## V3MoS5Se3 (P3m1)
MS-PBEl results
mean density of states in a window of roughly ±0.4 eV centred on EF: 0.188 states/eV per atom
near-EF spin polarization: -47.06 %
maximum atom-resolved spin moment: 1.012 μB

## ZrTiCuIn (P4mm)
rSCAN results
remark: doubtful: it includes the strain energy of another functional's geometry
ΔHf: -0.19 eV per atom